DFT results

When the reaction Si-O + HBr → Si-Br + H-O of one molecule with one Si-O bond in SiO2 (amorphous) (in the cleavage product of an individual 1.64 Å Si–O bond chosen for a low-lying transition state, target Si bearing 4 O, departing O shared by 2 Si, bridging angle 128°) is calculated with r2SCAN+rVV10 (remark: a learned potential made the glass), the separation between the Si under attack and the departing O is 2.96 angstrom, the Si–Br distance (attacked atom to the molecule's Br) is 2.24 angstrom, the internuclear distance r from the transferred H to the Br of the attacking molecule is 2.66 angstrom and the distance between the leaving-group oxygen and the transferring hydrogen is 0.96 angstrom.
We ran B3LYP-D4/C-PCM on the aqueous cleavage of the Si-O bond of Si(OH)3-OSiH3 (a cluster model of SiO2) by HF2⁻ (no further explicit waters, etchant at 1 mol/L, associative path) (remark: this method missed its lab check; with so few waters the separated reactants lie too high, so the etchant seems too reactive) and found that its Gibbs free energy at 25 °C of the upper point relative to the lower point (points taken from the ωB97M-V barrier) is 54.9 kJ/mol.
When a Ga vacancy defect in GaAs (charge -1, spin 1, about C3v symmetry, nucleus: As with 4 Ga at 2.45 to 2.47 Å, 4.12 Å from the atom with the most spin, mean of 3 alike) is calculated with HSE06 hybrid DFT (remark: probably depends on the cell's size), the ⁷⁵As nuclear quadrupole coupling constant is 9.28 MHz, the EFG asymmetry (Vxx − Vyy)/Vzz is 0.31, the net spin within the atom's Voronoi cell is 0.030 electrons, the atomic s spin population ρs (PAW sphere) is 0.001 electrons and the PAW-sphere p spin population of the atom is 0.018 electrons.
When cleavage along the (111) plane of cubic CdTe (F-43m) (interlayer spacing 2.84 Å at the cut, Cd termination on one face and Te on the other) is calculated with r2SCAN meta-GGA (remark: on a k-mesh that may miss the band edges), the calculated Eg with the two halves rigidly pulled apart by 0.15 Å is 1.10 eV, the calculated Eg with the two halves rigidly pulled apart by 0.3 Å is 0.98 eV, the calculated Eg with the two halves rigidly pulled apart by 0.45 Å is 0.81 eV, the calculated Eg with the two halves rigidly pulled apart by 0.6 Å is 0.63 eV, the calculated Eg with the two halves rigidly pulled apart by 0.64 Å is 0.58 eV and the calculated Eg with the two halves rigidly pulled apart by 0.8 Å is 0.37 eV.
We ran PBE0-D3(BJ)//ωB97X-D3(BJ) on the gas-phase dissociative ionization e⁻ + PH(OMe) → PH + OCH3⁺ (rearranged) + 2 e⁻ (remark: not checked against measurements) and found that its 0 K thermochemical limit for the reaction is 10.57 eV.
We ran r2SCAN on r2SCAN+rVV10 geometries on a Ta atom (bonded to 5 Cl, and to 3 Rh of the surface) of intact adsorbed TaCl5 on adsorbate-free Rh (111) facet (adsorbed at a surface density of 1.01 × 10¹⁴ per cm²) and found that its ground-state partial charge on Ta from Bader analysis is 2.10 e, its Bader charge of Ta with the core hole (hole charge included) is 1.60 e and its Bader electrons gained by the adsorbate upon core-hole creation (overestimates the charge transfer) is 1.24.
We ran one-shot HSE06 on r2SCAN+rVV10 orbitals and geometries on an unsupported 2-cation-layer Hf0.5Zr0.5O2 (001) slab cleaved from the tetragonal P42/nmc phase (3.6 × 3.6 × 5.2 Å cell setting, Hf/Zr ordered in alternate layers, 2 O removed per 26 Å² of each surface and 2 F added per atom removed) (remark: not checked against measurements; the film left that phase as it relaxed, and what it became depends on the search; the bare film was held to its symmetry) and found that its substitution energy per O replaced with 2 F, relative to the clean slab, with HF as reactant and H2O as by-product (negative if exothermic) is -2.028 eV.
We ran r2SCAN meta-GGA on off-center F on W's site in WSi2 (I4/mmm) and found that its defect relaxation volume (225-site supercell) is 4.1 Å3, its separation between the defect atom and its nearest Si neighbour is 1.67 angstrom, its displacement of the F defect atom from its site center is 1.18 angstrom and its Bader net charge of the fluorine atom forming the defect is -0.95 e.
We ran HISS on an O vacancy near the interface of SiO2 on Si-strained Si0.5Ge0.5(001) (distance to interface 2 = 4.5 Å, in a-SiO2, Si coordination number 2) (remark: one site in one model; shallow levels aren't counted) and found that its charge state stable throughout the band gap of Si0.5Ge0.5 is 0.00 e.
When polar orthorhombic (Pca21) Hf0.5Zr0.5O2 with Se on 3.12% of the anion sites (σ = 0, single SQS configuration, Hf16Zr16O62Se2) is calculated with r2SCAN meta-GGA (remark: not checked against measurements), the average high-frequency dielectric constant ε∞ is 5.18.
When cubic Ge (Fd-3m) (under hydrostatic tension) is calculated with r2SCAN meta-GGA, the mean stress σm in hydrostatic tension at 12% mean normal strain is 10.6 GPa, the mean stress σm in hydrostatic tension at 14% mean normal strain is 10.8 GPa, the mean stress σm in hydrostatic tension at 16% mean normal strain is 10.8 GPa, the mean stress σm in hydrostatic tension at 18% mean normal strain is 10.7 GPa and the mean stress σm in hydrostatic tension at 20% mean normal strain is 10.5 GPa.
When gaseous ZrCl3(O2CH)⁺ (doublet, cation of: trichloro(formato)zirconium) is calculated with ωB97X-D3(BJ), the Hirshfeld charge of the zirconium atom is 0.85 e, the minimum Hirshfeld charge on a single Cl atom is -0.04 e, the maximum Hirshfeld atomic charge q_max(Cl) is 0.09 e, the Hirshfeld charge on the formato ligand is 0.00 e, the Hirshfeld ρs(Zr) is 0.00 and the lowest Hirshfeld spin population on a single Cl atom is 0.00.
When cubic Au (Fm-3m) (pure shear stress on the (110) plane in the [001] direction) is calculated with r2SCAN meta-GGA (remark: not checked against measurements; approximate; only a few wavevectors were tested), the σ_true at first loss of stability (elastic instability) is 1.56 GPa and the shear strain (engineering) at the first loss of stability is 7.3 %.
We ran rev-vdW-DF2 on a single Sn adatom on graphene (remark: the same calculation in r2SCAN+rVV10 missed its lab check on metal adatoms) and found that its adsorption energy relative to the free atom (negative = bound) is -0.491 eV.
We ran r2SCAN meta-GGA on HfO2:(Ga,Nb) in the polar Pca2₁ phase, on 12.5% and 12.5% of cation sites respectively (cell and ions relaxed to zero stress, single Hf24Ga4Nb4O64 SQS cell, single-domain state, 1 along the long axis, 3 along P measured from the fluorite phase) (remark: not checked against measurements) and found that its elastic stiffness coefficient c44 (Voigt notation) is 76 GPa, its elastic stiffness coefficient c55 (Voigt notation) is 43 GPa and its elastic stiffness coefficient c66 (Voigt notation) is 88 GPa.
When a defect pair of a C interstitial and a substitutional Sb dopant in Si (charge 0, spin 1/2, about Cs symmetry, nucleus: Si with 4 Si at 2.34 to 2.36 Å, 5.69 Å from the atom with the most spin, mean of 2 alike) is calculated with DD-PBE0 on HSE06 geometries (remark: the isotropic part lacks core polarization), the ²⁹Si Fermi contact term is -12.6 MHz and the b(²⁹Si) (A∥ = a + 2b) is -0.96 MHz.